DFT results

Compound & Space group & Case & Method & Result \\
\hline
Y$_2$Mo$_3$Si$_4$ & P2$_1$/c & - & r2SCAN meta-GGA & lowest antisite pair formation energy 2.90 eV \\
Zn$_2$TeS & Pna2$_1$ & (110) slab & r2SCAN+rVV10 & surface formation energy 0.47 J/m2 \\